A Sc–B defect pair (Sc_Si–B_Si) in 4H-SiC (4H polytype, charge -1, spin 1/2, on the hexagonal site of Si and the quasi-cubic site of Si, about Cs symmetry, nucleus: Si with 4 C at 1.87 to 1.90 Å, 1.88 Å from the atom with the most spin, mean of 2 alike) was studied in PBEsol on HSE06 geometries, where its Voronoi spin population of the atom equals 0.006 electrons.